We ran HSE06 on an O vacancy near the interface of amorphous Al2O3 on amorphous SiO2 (0.5 Å into the amorphous SiO2 from interface 1, at a site bonded to 1 Al + 1 Si) (remark: one site in one model; a metastable level; this method missed its lab check) and found that its transition level above valence band of amorphous Al2O3 (+2/+1) is 2.68 eV, its transition level below conduction band of amorphous Al2O3 (+2/+1) is 2.75 eV, its transition level above valence band of amorphous SiO2 (+2/+1) is 3.21 eV, its transition level below conduction band of amorphous SiO2 (+2/+1) is 4.27 eV, its transition level above valence band of amorphous Al2O3 (+1/0) is 1.44 eV and its transition level below conduction band of amorphous Al2O3 (+1/0) is 3.99 eV.